First-principles data

At the r2SCAN+rVV10 level, the SnS-type GeSe monolayer (fixed-cell homogeneous polarization reversal path at a biaxial strain of -4%) (remark: not checked against measurements; the gap closes away from the polar form, so it's sensitive to the k-mesh) shows a switching barrier of 276.05 meV per 4-atom cell.
At the LDA level, the SnS-type SnSe monolayer (at +4% strain along the armchair axis with the other axis held, uniform polarization reversal at fixed lattice) (remark: not checked against measurements) shows a switching barrier of 14.62 meV per 4-atom cell.
According to r2SCAN+rVV10, single-layer SnS with the SnS structure (fixed-cell homogeneous polarization reversal path at a biaxial strain of -2%) (remark: not checked against measurements) has a switching barrier of 63.75 meV per 4-atom cell.
According to HSE06 on r2SCAN+rVV10 geometries, the SnS-type GeS monolayer (fixed-cell homogeneous polarization reversal path at a biaxial strain of +2%) (remark: not checked against measurements; not at this method's own saddle) has a switching barrier of 615.60 meV per 4-atom cell.